Calculated properties

polar orthorhombic (Pca21) Hf0.5Zr0.5O2 with Gd on 6.25% of the cation sites and compensating vacancies on 1.56% of the O sites, lattice-matched to the polar phase's (111) plane under -2% biaxial strain, own minimum-energy orientation, cation disorder from a single Hf15Zr15Gd2O63 SQS by r2SCAN (remark: not checked against measurements) -> shortest edge of the pseudocubic cell 5.050 Å, middle edge of the pseudocubic cell 5.081 Å, longest edge of the pseudocubic cell 5.233 Å
AsH3 adsorption on Ge(100)-2×1 with a single Cl on each atom of every dimer, undissociated, 0.78 molecules/nm² by RPBE-D3//r²SCAN+rVV10 (remark: not checked against measurements) -> adsorption energy (negative if bound) -0.15 eV